Computed values

At the DFT (PBE) level, a neutral Te antisite on the Pb site (next to 2 Se and 4 Te) in Sn$_2$Pb$_3$Se$_4$Te (No. 107) (30-atom cell, from the pure elements) (remark: doubtful: it includes the strain energy of another functional's geometry) shows an energy of formation of 1.55 eV.